- Ca2PtGe2 [C2/m], neutral vacancy on the Ge sublattice (V_Ge) (4-fold site), 30-atom host supercell: HSE06 density of states within about 0.4 eV of the Fermi level 0.341 states/eV per atom
- Pd6AuAg [P4/mmm], neutral Ag-on-Au antisite defect (Ag_Au), 32-atom host supercell: r²SCAN density of states within about 0.4 eV of the Fermi level 1.030 states/eV per atom
- Cu2CdSnSe2Te2 [Fmm2]: OFR2 density of states within about 0.4 eV of the Fermi level 0.160 states/eV per atom
- Hf2Zr3BN4 [C2/m]: SCAN density of states within about 0.4 eV of the Fermi level 0.253 states/eV per atom